DFT results

Ti<sub>5</sub>Sr<sub>4</sub>Si<sub>4</sub>O<sub>22</sub> in C2/m, free carriers (electrons)
functional: r2SCAN + spin-orbit coupling
thermoelectric power (TEP) at 300 K with doping of 1e+18 per cubic centimetre: -526 μV K⁻¹
thermoelectric power (TEP) at 300 K with doping of 1e+19 per cubic centimetre: -328 μV K⁻¹
thermoelectric power (TEP) at 300 K with doping of 1e+20 per cubic centimetre: -133 μV K⁻¹
thermoelectric power (TEP) at 300 K with doping of 1e+21 per cubic centimetre: -17 μV K⁻¹